DFT results

1. pristine tungsten (110) substrate, S atom (bonded to H and C, and to 2 W of the surface) of intact adsorbed PhSH, surface coverage 0.88 nm⁻²: PBEsol ΔSCF on r²SCAN+rVV10 geometries (remark: its lab check passed, but had no case like this; at best metastable, as a reacted form is lower) core-level S 2p3/2 binding energy (from the Fermi level, calibrated to one measured line) 164.20 eV